Computed values

formula; theory; remark; lowest activation energy for migration along the boundary minus that in the bulk [eV]; migration barrier in the easiest direction minus the bulk's, plus the segregation energy [eV]
diffusion of the pair of substitutional Al and a vacancy on Ta sites along the (11-22) twin boundary in WC-type TaN; RPBE; "not checked against measurements; not relaxed in its magnetic state"; -0.65; -3.35